Formula; System; Method; Remark; Energy of the transition state relative to the neutral passivated site alone and NH3 in the gas [eV]
interfacial Si dangling bond (O₂Si back-bonds) at the Si(110)/SiO₂ interface; 1.4 Å into the amorphous SiO2 from interface 1, total charge 0, reaction: Si-H + NH3 → Si-NH2 + H2; HISS; "one path at one site in one model; an end point may not be fully relaxed; more than one step, with one saddle converged; not checked against measurements"; 1.98